crystal	space group	case	functional	remark	result
CoSe	R3̄m, No. 166	2D form, 4 ML	r2SCAN	-	calculated band-gap energy 0.0 eV
orthorhombic CuGeO₃	-	2D form, 2 ML	r²SCAN+D3(BJ)	not the ground state	cleaving energy 0.8 J/m^2
PbO₂(001)	Pnma, No. 62	thickness t = 8.5 Å	BEEF-vdW	doubtful: the cells may differ in a second way, such as a distortion that only some of them made, so their differences needn't come from the stated change	E_vac − E_VBM 8.2 eV
tetragonal SrMoO₄	-	titanium dopant on a molybdenum site, 1/4 substitution	MS-PBEl	doubtful: it includes the strain energy of another functional's geometry	substitution energy E_sub 1.9 eV
Sc₆AlSn	P4/mmm, No. 123	cadmium dopant on a tin site, 1/4 substitution	HSE06	-	electronic density of states near the Fermi level (within about 0.4 eV) 1.154 states/eV per atom
ZrRuFeSn(110)	F4̄3m, No. 216	thickness t = 8.9 Å	r2SCAN	-	electronic density of states near the Fermi level (within about 0.2 eV) 0.625 states/eV per atom; spin polarization near E_F -3.08 %; largest local magnetic moment (spin contribution) 2.725 μ_B
WTi2Al3	Amm2	-	PET-MAD-S 1.6 (machine-learned potential)	-	volume per atom 16 Å^3/atom
NaAg4Cl5	I4/mmm	(100) surface, 3.9 Å film	r2SCAN	-	γ_surf 0.3 J/m^2
RuIr₂Cu₂Al₄(100)	I4̄m2, No. 119	thickness t = 4.0 Å	r2SCAN	doubtful: the gap is so narrow that the bands may be crossed or inverted	calculated band-gap energy 0.0 eV
InAu₂Bi	Pmmn, No. 59	-	r2SCAN	-	electronic density of states near the Fermi level (within about 0.4 eV) 0.371 states/eV per atom
Al₄PAsSb₂	Amm2, No. 38	lead dopant on an aluminum site (next to 2 As and 2 Sb), 1/24 substitution	r2SCAN	-	a-axis length 4.188 Å; unit-cell parameter b 8.316 Å; lattice parameter c 11.82 Å; ⟨d⟩ from the doped site to its 4 NNs 2.833 Å; relative variation of the volume per atom 1.514 %
Ba3CaMg	Cmcm	(001) surface, 6.2 Å film	r2SCAN	-	work function 2.4 eV
CaV₂Ga₄	I4/mmm, No. 139	neutral antisite calcium on the gallium sublattice, 28 atoms/cell	HISS	-	electronic density of states near the Fermi level (within about 0.4 eV) 0.348 states/eV per atom
Zr₂AlC(112̄0)	R3̄m, No. 166	thickness t = 4.9 Å	HSE06	-	calculated band-gap energy 0.0 eV
Ti2RhC	R-3m	-	HSE06	doubtful: it includes the strain energy of another functional's geometry	formation enthalpy -0.9 eV/atom
Pb₃SeSTe	C2/c, No. 15	-	rSCAN	doubtful: it includes the strain energy of another functional's geometry	formation enthalpy -0.6 eV/atom
LuSn₂(001)	Cmcm, No. 63	thickness t = 8.5 Å	HSE06	-	work function 4.0 eV
Pb5Se4Te	Immm	-	BEEF-vdW	doubtful: it includes the strain energy of another functional's geometry	formation enthalpy -0.5 eV/atom
CuTa₂O₆(100)	P1̄, No. 2	thickness t = 14.6 Å	PBEsol	not the ground state	γ_surf 0.9 J/m^2
Y₃Cu₃Sb₄	I4̄3d, No. 220	phosphorus dopant on an antimony site, 1/16 substitution	r2SCAN	-	a-axis length 9.530 Å; ⟨d⟩ from the doped site to its 3 NNs 2.454 Å; relative variation of the volume per atom -1.165 %
BaCaRh₆Ge₄	P6/mmm, No. 191	-	HSEsol	-	volume per atom 17 Å^3/atom
CsNiI₃	P6₃/mmc, No. 194	-	r²SCAN+rVV10	not the ground state	largest local magnetic moment (spin contribution) 1.428 μ_B
Sc₂PdCuAl₄	Amm2, No. 38	-	optB86b-vdW	doubtful: it includes the strain energy of another functional's geometry	formation enthalpy -0.6 eV/atom
ZrPdNiSn	F4̄3m, No. 216	niobium dopant on a zirconium site, 1/8 substitution	HSE06	doubtful: it includes the strain energy of another functional's geometry	substitution energy E_sub 1.4 eV